Simulation summary

| crystal | space group | functional | remark | highest phonon wavenumber at q = 0 (without LO–TO splitting) [cm-1] |
|---|---|---|---|---|
| Zr2AgAl | P4/mmm | DFT-LDA | without LO-TO splitting | 306 |